DFT results

When the aqueous conversion of [Pb(C2H2N3)(H2O)3]⁺ (distorted seesaw, singlet, ligand bound by 1 ring N) to [Pb(C2H3N3)(OH)(H2O)]⁺ (trigonal pyramidal, singlet, ligand bound by 1 ring N, protonated at ring N) (balanced by liquid water; ligand, in any protonation state: 1,2,4-triazole) is calculated with LC-ωPBE-D3(BJ)/SMD//B3LYP-D4 with no outer waters (remark: not checked against measurements), the standard ΔG at 25 °C is 0.8 kJ/mol.

We ran ωB97M-V/SMD//B3LYP-D4 with 12 explicit outer waters and a learned potential's vibrations on the aqueous conversion of [Ru(HPO4)(H2O)5]⁺ (octahedral, doublet, ligand bound by 1 phosphoryl O, protonated at phosphoryl O) to [Ru(H2PO4)(OH)(H2O)4]⁺ (octahedral, doublet, ligand bound by 1 phosphoryl O, protonated at phosphoryl O ×2) (balanced by liquid water; ligand, in any protonation state: phosphate) (remark: not checked against measurements; unsure by about 10 kJ/mol) and found that its standard ΔG at 25 °C is 23.0 kJ/mol.

We ran PBE0-D3(BJ)/SMD//B3LYP-D4 with no outer waters on the aqueous conversion of [Ni(C3H5NO2S)(H2O)3] (octahedral, triplet, ligand bound by 1 amine N, 1 carboxyl O and 1 thiol S) to [Ni(C3H5NO2S)(H2O)2] (square pyramidal, triplet, ligand bound by 1 amine N, 1 carboxyl O and 1 thiol S) (balanced by liquid water; ligand, in any protonation state: L-cysteinate) (remark: not checked against measurements) and found that its standard ΔG at 25 °C is 14.1 kJ/mol.

We ran ωB97M-V/SMD//B3LYP-D4 with 12 explicit outer waters and a learned potential's vibrations on the aqueous conversion of [Zn(C2O4)(OH)(H2O)2]⁻ (square pyramidal, singlet, ligand bound by 2 carboxyl O) to [Zn(C2O4)(OH)(H2O)3]⁻ (octahedral, singlet, ligand bound by 2 carboxyl O) (balanced by liquid water; ligand, in any protonation state: oxalate) (remark: not checked against measurements; unsure by about 10 kJ/mol) and found that its standard ΔG at 25 °C is 9.0 kJ/mol.

We ran ωB97M-V/SMD//B3LYP-D4 with 12 explicit outer waters and a learned potential's vibrations on the aqueous conversion of [VO2Cl(H2O)3] (octahedral, singlet) to [VOCl(OH)2] (tetrahedral, singlet) (mass-balanced with liquid-phase water) (remark: not checked against measurements; unsure by about 10 kJ/mol) and found that its standard ΔG at 25 °C is 3.0 kJ/mol.

When the aqueous conversion of [Y(C2H4NO2)(H2O)6]²⁺ (square antiprismatic, singlet, ligand bound by 1 amine N and 1 carboxyl O) to [Y(C2H4NO2)(H2O)7]²⁺ (tricapped trigonal prismatic, singlet, ligand bound by 1 amine N and 1 carboxyl O) (balanced by liquid water; ligand, in any protonation state: glycinate) is calculated with ωB97M-V/SMD//B3LYP-D4 with 12 explicit outer waters and a learned potential's vibrations (remark: not checked against measurements; unsure by about 10 kJ/mol), the standard ΔG at 25 °C is 27.0 kJ/mol.

When the aqueous conversion of [Bi(C6H5N3)(OH)(H2O)6]²⁺ (distorted dodecahedral, singlet, ligand bound by 1 ring N, protonated at ring N) to [Bi(C6H5N3)(OH)(H2O)4]²⁺ (pentagonal pyramidal, singlet, ligand bound by 1 ring N, protonated at ring N) (balanced by liquid water; ligand, in any protonation state: benzotriazole) is calculated with LC-ωPBE-D3(BJ)/SMD//B3LYP-D4 with no outer waters (remark: not checked against measurements), the standard ΔG at 25 °C is -27.8 kJ/mol.

When the aqueous conversion of [Zr(OH)2(H2O)6]²⁺ (dodecahedral, singlet) to [Zr(OH)2(H2O)4]²⁺ (octahedral, singlet) (mass-balanced with liquid-phase water) is calculated with PBE0-D3(BJ)/SMD//B3LYP-D4 with no outer waters (remark: not checked against measurements), the standard ΔG at 25 °C is -19.2 kJ/mol.

We ran r2SCAN-D4/SMD//B3LYP-D4 with no outer waters on the aqueous conversion of [Zr(NH2O)(OH)(H2O)5]²⁺ (distorted dodecahedral, singlet, ligand bound by 1 O on N and 1 amine N) to [Zr(NH2OH)(OH)2(H2O)3]²⁺ (octahedral, singlet, ligand bound by 1 O on N, protonated at amine N) (balanced by liquid water; ligand, in any protonation state: hydroxylamine) (remark: not checked against measurements) and found that its standard ΔG at 25 °C is 9.4 kJ/mol.

We ran ωB97M-V/SMD//B3LYP-D4 with no outer waters on the aqueous conversion of [Fe(NH3)(OH)(H2O)3]⁺ (trigonal bipyramidal, quintet) to [Fe(NH3)(OH)(H2O)2]⁺ (tetrahedral, quintet) (balanced by liquid water) (remark: not checked against measurements) and found that its standard ΔG at 25 °C is 10.7 kJ/mol.

When the aqueous conversion of [Hf(C2H3O2)(OH)5]²⁻ (distorted pentagonal bipyramidal, singlet, ligand bound by 2 carboxyl O) to [Hf(C2H3O2)(OH)5(H2O)]²⁻ (pentagonal bipyramidal, singlet, ligand bound by 1 carboxyl O) (balanced by liquid water; ligand, in any protonation state: acetate) is calculated with ωB97M-V/SMD//B3LYP-D4 with no outer waters (remark: not checked against measurements), the standard ΔG at 25 °C is 26.8 kJ/mol.

We ran ωB97M-V/SMD//B3LYP-D4 with no outer waters on the aqueous conversion of [Ni(C6H4O2)(H2O)4] (octahedral, triplet, ligand bound by 2 phenolic O) to [Ni(C6H5O2)(OH)(H2O)4] (octahedral, triplet, ligand bound by 1 phenolic O, protonated at phenolic O) (balanced by liquid water; ligand, in any protonation state: catecholate) (remark: not checked against measurements; a structure keeps a stray imaginary mode) and found that its standard ΔG at 25 °C is 32.0 kJ/mol.

We ran r2SCAN-D4/SMD//B3LYP-D4 with no outer waters on the aqueous conversion of [TeCl3(OH)(H2O)] (distorted square pyramidal, singlet) to [TeCl3(OH)(H2O)2] (octahedral, singlet) (balanced by liquid water) (remark: not checked against measurements) and found that its standard ΔG at 25 °C is 8.5 kJ/mol.

When the aqueous conversion of [HfCl4(H2O)2] (octahedral, singlet) to [HfCl4(H2O)4] (dodecahedral, singlet) (balanced by liquid water) is calculated with r2SCAN-D4/SMD//B3LYP-D4 with no outer waters (remark: not checked against measurements), the standard ΔG at 25 °C is 34.6 kJ/mol.

We ran ωB97M-V/SMD//B3LYP-D4 with no outer waters on the aqueous conversion of [NbO(H2PO4)(OH)2(H2O)2] (distorted octahedral, singlet, ligand bound by 1 phosphoryl O, protonated at phosphoryl O ×2) to [NbO(H2PO4)(OH)2(H2O)] (octahedral, singlet, ligand bound by 2 phosphoryl O, protonated at phosphoryl O ×2) (balanced by liquid water; ligand, in any protonation state: phosphate) (remark: not checked against measurements) and found that its standard ΔG at 25 °C is 13.1 kJ/mol.

We ran LC-ωPBE-D3(BJ)/SMD//B3LYP-D4 with no outer waters on the aqueous conversion of [Cu(C5H7O2)(OH)]⁻ (T-shaped, singlet, ligand bound by 2 carbonyl O) to [Cu(C5H7O2)(OH)]⁻ (linear, singlet, ligand bound by 1 carbonyl O) (ligand, in any protonation state: acetylacetonate) (remark: not checked against measurements) and found that its standard ΔG at 25 °C is 1.7 kJ/mol.

We ran ωB97M-V/SMD//B3LYP-D4 with no outer waters on the aqueous conversion of [Y(HO2)2(H2O)5]⁺ (distorted tricapped trigonal prismatic, singlet, ligand bound by 2 O and 2 OH, protonated at coordinated O ×2) to [Y(HO2)2(H2O)6]⁺ (capped square antiprismatic, singlet, ligand bound by 2 O and 1 OH, protonated at O and coordinated O) (balanced by liquid water; ligand, in any protonation state: peroxide) (remark: not checked against measurements) and found that its standard ΔG at 25 °C is 14.7 kJ/mol.

When the aqueous conversion of [TiO(C2H3O2)(OH)2(H2O)2]⁻ (distorted octahedral, singlet, ligand bound by 1 carboxyl O) to [TiO(C2H3O2)(OH)2]⁻ (tetrahedral, singlet, ligand bound by 1 carboxyl O) (balanced by liquid water; ligand, in any protonation state: acetate) is calculated with PBE0-D3(BJ)/SMD//B3LYP-D4 with no outer waters (remark: not checked against measurements), the standard ΔG at 25 °C is -16.4 kJ/mol.

When the aqueous conversion of [In(C4H5NO4)(H2O)3]⁺ (octahedral, singlet, ligand bound by 1 amine N and 2 carboxyl O) to [In(C4H5NO4)(H2O)4]⁺ (capped trigonal prismatic, singlet, ligand bound by 1 amine N and 2 carboxyl O) (balanced by liquid water; ligand, in any protonation state: L-aspartate) is calculated with PBE0-D3(BJ)/SMD//B3LYP-D4 with no outer waters (remark: not checked against measurements), the standard ΔG at 25 °C is 18.6 kJ/mol.

When the aqueous conversion of [La(C2H6O7P2)(H2O)6]⁺ (square antiprismatic, singlet, ligand bound by 2 phosphoryl O, protonated at alcohol O and phosphoryl O ×2) to [La(C2H6O7P2)(H2O)5]⁺ (capped octahedral, singlet, ligand bound by 2 phosphoryl O, protonated at alcohol O and phosphoryl O ×2) (balanced by liquid water; ligand, in any protonation state: 1-hydroxyethane-1,1-diphosphonate) is calculated with PBE0-D3(BJ)/SMD//B3LYP-D4 with no outer waters (remark: not checked against measurements), the standard ΔG at 25 °C is -4.3 kJ/mol.

We ran r2SCAN-D4/SMD//B3LYP-D4 with no outer waters on the aqueous conversion of [NiCl3(H2O)3]⁻ (octahedral, triplet) to [NiCl3(H2O)2]⁻ (square pyramidal, triplet) (balanced by liquid water) (remark: not checked against measurements) and found that its standard ΔG at 25 °C is 8.0 kJ/mol.

When the aqueous conversion of [Sn(C2H3O2)(OH)3(H2O)2] (distorted octahedral, singlet, ligand bound by 1 carboxyl O) to [Sn(C2H3O2)(OH)3(H2O)] (octahedral, singlet, ligand bound by 2 carboxyl O) (balanced by liquid water; ligand, in any protonation state: acetate) is calculated with r2SCAN-D4/SMD//B3LYP-D4 with no outer waters (remark: not checked against measurements), the standard ΔG at 25 °C is -7.7 kJ/mol.

When the aqueous conversion of [In(C3H3O4)(H2O)5]²⁺ (octahedral, singlet, ligand bound by 1 carboxyl O, protonated at carboxyl O) to [In(C3H3O4)(H2O)5]²⁺ (pentagonal bipyramidal, singlet, ligand bound by 2 carboxyl O, protonated at carboxyl O) (ligand, in any protonation state: malonate) is calculated with r2SCAN-D4/SMD//B3LYP-D4 with no outer waters (remark: not checked against measurements), the standard ΔG at 25 °C is 7.2 kJ/mol.

We ran ωB97M-V/SMD//B3LYP-D4 with no outer waters on the aqueous conversion of [Hf(H3SiO4)(OH)(H2O)5]²⁺ (distorted pentagonal bipyramidal, singlet, ligand bound by 1 O, protonated at O ×3) to [Hf(H3SiO4)(OH)(H2O)4]²⁺ (octahedral, singlet, ligand bound by 1 O, protonated at O ×3) (balanced by liquid water; ligand, in any protonation state: silicate) (remark: not checked against measurements) and found that its standard ΔG at 25 °C is 4.3 kJ/mol.